First-principles data

Au<sub>3</sub>F<sub>8</sub> [P2<sub>1</sub>/c], (10-1) surface plane, F-terminated, with AuF<sub>2</sub>, F and Au beneath by r²SCAN+rVV10 => perpendicular relaxation of the outermost fluorine atoms away from the slab's central plane 0.22 Å
RhNiBa<sub>2</sub>O<sub>6</sub> [Fm-3m], (110) surface plane, terminated by 2 O, with Ba<sub>2</sub>NiRhO<sub>2</sub> beneath by r²SCAN+U => perpendicular relaxation of the outermost oxygen atoms away from the slab's central plane -0.08 Å
Cu2O [Pn-3m], (111) surface, ending in O over 4 Cu by r2SCAN meta-GGA => perpendicular relaxation of the outermost oxygen atoms away from the slab's central plane -0.03 Å
Ge2ON2 [Cmc21], (110) surface, ending in GeN over O by r2SCAN meta-GGA => perpendicular relaxation of the outermost germanium atoms away from the slab's central plane -0.41 Å, perpendicular relaxation of the outermost nitrogen atoms away from the slab's central plane -0.01 Å
Al<sub>2</sub>MnO<sub>4</sub> spinel [Fd-3m], (110) surface plane, terminated by half a plane of Al, with O beneath by r²SCAN+U => perpendicular relaxation of the outermost aluminum atoms away from the slab's central plane -0.51 Å
high-temperature BaSiO<sub>3</sub>, (100) surface plane, SiO-terminated, with Ba<sub>2</sub>O<sub>4</sub> beneath by r2SCAN meta-GGA => perpendicular relaxation of the outermost silicon atoms away from the slab's central plane -1.06 Å, perpendicular relaxation of the outermost oxygen atoms away from the slab's central plane -0.06 Å
B2 PbTe, (221) surface plane, terminated by half a plane of Pb, with Te beneath by r²SCAN+rVV10 => perpendicular relaxation of the outermost lead atoms away from the slab's central plane -0.03 Å
Al<sub>3</sub>Ta<sub>5</sub>C [P6<sub>3</sub>/mcm], (10-10) surface plane, Al-terminated, with Ta beneath by r2SCAN meta-GGA => perpendicular relaxation of the outermost aluminum atoms away from the slab's central plane 0.08 Å
TbIrIn [P-62m], (10-10) surface, ending in Tb over Ir by r2SCAN meta-GGA => perpendicular relaxation of the outermost terbium atoms away from the slab's central plane -0.21 Å
MnCo2Al4 [R-3m], (0001) surface, ending in Al over Co by r2SCAN meta-GGA => perpendicular relaxation of the outermost aluminum atoms away from the slab's central plane -0.10 Å
monoclinic VTe<sub>2</sub> [C2/m], (40-1) surface plane, Te-terminated, with Te, V, Te and V beneath by r²SCAN+rVV10 => perpendicular relaxation of the outermost tellurium atoms away from the slab's central plane -0.99 Å
Co<sub>6</sub>Nb<sub>7</sub> [R-3m], (01-12) surface plane, NbCo<sub>2</sub>-terminated, with Nb beneath by r2SCAN meta-GGA => perpendicular relaxation of the outermost cobalt atoms away from the slab's central plane -0.05 Å, perpendicular relaxation of the outermost niobium atoms away from the slab's central plane -0.22 Å
Ta<sub>3</sub>As [C2/c], (100) surface plane, Ta-terminated, with Ta and Ta beneath by r2SCAN meta-GGA => perpendicular relaxation of the outermost tantalum atoms away from the slab's central plane -0.38 Å
La<sub>6</sub>P<sub>5</sub> [C2/m], (010) surface plane, terminated by half a plane of La<sub>2</sub>P, with La<sub>2</sub>P<sub>2</sub> beneath by r²SCAN+rVV10 => perpendicular relaxation of the outermost phosphorus atoms away from the slab's central plane -0.12 Å, perpendicular relaxation of the outermost lanthanum atoms away from the slab's central plane -0.22 Å
HgRbSbSe<sub>3</sub> [P2<sub>1</sub>/c], (010) surface plane, terminated by Rb (out of RbSe), with half a plane of Hg, Se (out of RbSe) and 2 Se beneath by r²SCAN+rVV10 => perpendicular relaxation of the outermost rubidium atoms away from the slab's central plane -0.47 Å
Al<sub>5</sub>Pd<sub>2</sub>Sr [Immm], (103) surface plane, Pd-terminated, with 2 Al beneath by r2SCAN meta-GGA => perpendicular relaxation of the outermost palladium atoms away from the slab's central plane -0.17 Å